monoclinic P21/c Hf0.5Zr0.5O2 (001) sandwiched between N-terminated TiN(111) electrodes under short-circuit conditions, 8 cation planes thick, ordered alloy, clamped to the polar phase's lattice, twofold axis a along the polar phase's long axis, rock-salt TiN strained to fit the film, abrupt single-domain model by r²SCAN+rVV10 (remark: not checked against measurements; an electrode reconstructed; an electrode reconstructed in the reference capacitor) => excess energy over the otherwise identical capacitor with a polar film 8 meV per formula unit, energy relative to the polar capacitor attributable to the two interfaces plus the field 0.41 J m⁻²
Hf(HCl)Cp2(NH)Cl adsorbed on Hf/N-terminated HfN(100) by rev-vdW-DF2 (remark: this method missed its lab check; an adsorbate's ring lies on the surface, and has nearly left its metal) => formation energy relative to Hf(s), CH4(g), HCl(g), NH3(g) and H2(g) 4.58 eV